Calculated properties

InAg<sub>3</sub>Ca<sub>2</sub>Ge<sub>4</sub> (space group #115) / r²SCAN / formation enthalpy: -0.3 eV per atom
K2NpCl7 (space group C2/c) / r2SCAN+U / formation enthalpy: -1.9 eV per atom
CrPS4 (space group C2/m) / r2SCAN+rVV10 / formation enthalpy: -0.6 eV per atom
Ni<sub>2</sub>Lu<sub>7</sub>Te<sub>2</sub> (space group #44) / r²SCAN / formation enthalpy: -0.7 eV per atom
SbNS<sub>2</sub>Cl<sub>8</sub> (space group #14) / r2SCAN+rVV10 / formation enthalpy: -0.6 eV per atom
K5Cl4F (space group I4/mmm) / r2SCAN+rVV10 / formation enthalpy: -2.4 eV per atom
IrCuCa<sub>2</sub>O<sub>6</sub> (space group #14) / r²SCAN / formation enthalpy: -1.8 eV per atom
Pu<sub>3</sub>CdTl<sub>4</sub>O<sub>12</sub> (space group #229) / r²SCAN / formation enthalpy: -2.0 eV per atom
CuCo<sub>3</sub>P<sub>4</sub>O<sub>16</sub> (space group #6) / r2SCAN+U / formation enthalpy: -1.8 eV per atom
Ca2Cu3Ge2 (space group C2/m) / r²SCAN / formation enthalpy: -0.3 eV per atom
Ru<sub>2</sub>Mg<sub>2</sub>Ge (space group #127) / r²SCAN / formation enthalpy: -0.2 eV per atom
Al<sub>3</sub>CuCa (space group #107) / r²SCAN / formation enthalpy: -0.3 eV per atom
UOCl<sub>4</sub> (space group #87) / r2SCAN+rVV10 / formation enthalpy: -2.1 eV per atom
Al<sub>5</sub>Cu<sub>7</sub>Hf (space group #44) / r²SCAN / formation enthalpy: -0.3 eV per atom
C6H6AgNO2 (space group P21/c) / r2SCAN+rVV10 / formation enthalpy: -0.2 eV per atom
RhNb<sub>4</sub> (space group #69) / r²SCAN / formation enthalpy: -0.1 eV per atom